We ran transition-state theory on r²SCAN+rVV10 on (1,3-cyclohexadiene)(p-cymene)ruthenium adsorbed on a full inhibitor layer of bis(dimethylamino)dimethylsilane (bound by SiMe2(NMe2)2 → SiC6H17N2* + ½ H2; 1.9 per nm²) on pristine Ru(0001) (1.57 nm² cell) (remark: not checked against measurements; with estimated vibrations) and found that its Arrhenius activation energy of molecular desorption at 250 °C is 0.67 eV, its log10 of the prefactor of molecular desorption in s⁻¹ at 250 °C is 18.9, its log10 of the first-order rate constant for molecular desorption in s⁻¹ at 150 °C is 11.0 and its log10 of the first-order rate constant for molecular desorption in s⁻¹ at 250 °C is 12.5.
When an O atom (bonded to 3 In and 1 Zn; 3.63 Å from the defect) at an O vacancy holding two H (charge +2; as one H on metal and a hydroxyl; the missing O was bonded to 2 In and 1 Zn; nearest metals Zn at 1.9 Å, In at 2.0 Å, In at 2.3 Å, In at 3.2 Å and In at 3.4 Å) in amorphous indium-zinc oxide (1:1 In:Zn) is calculated with r2SCAN (remark: such values missed their lab check; a learned potential made the glass), the ¹⁷O quadrupolar coupling constant C_Q is 1.78 MHz and the asymmetry parameter η of the electric field gradient tensor is 0.18.
We ran scalar-relativistic LDA on a single gas-phase pair of neutral N and La atoms (lowest electronic state found, relative to the separate atoms) (remark: not checked against measurements) and found that its two-body interaction energy at 1.1 Å separation is 28.31 eV, its two-body interaction energy at 1.2 Å separation is 12.36 eV, its two-body interaction energy at 1.3 Å separation is 2.936 eV, its two-body interaction energy at 1.4 Å separation is -2.487 eV and its two-body interaction energy at 1.5 Å separation is -5.492 eV.
We ran scalar-relativistic LDA on a single gas-phase pair of neutral Be and Lu atoms (lowest electronic state found, head-on collision, by centre-of-mass energy) (remark: not checked against measurements) and found that its minimum internuclear distance at a collision energy of 1 eV is 1.855 angstrom, its minimum internuclear distance at a collision energy of 3 eV is 1.650 angstrom, its minimum internuclear distance at a collision energy of 10 eV is 1.308 angstrom, its minimum internuclear distance at a collision energy of 30 eV is 1.046 angstrom, its minimum internuclear distance at a collision energy of 100 eV is 0.788 angstrom and its minimum internuclear distance at a collision energy of 300 eV is 0.570 angstrom.